DFT results

We ran r²SCAN+D4 with independent particles and r²SCAN+D4's gap on the tungsten molybdenum sulfide WMoS4 in P-6m2, hexagonal and found that its independent-particle electronic dielectric constant is 10.94 and its variation of the optical absorption onset with polarisation is 0.71 eV.
When TeBr2Cl2 in C2/c, monoclinic is calculated with r²SCAN+rVV10 with independent particles and HSE06's gap, the independent-particle electronic dielectric constant is 4.84, the Abbe number Vd is 10.9, the variation of the optical absorption onset with polarisation is 0.05 eV and the absorption coefficient at 589 nm is 0.00 per μm.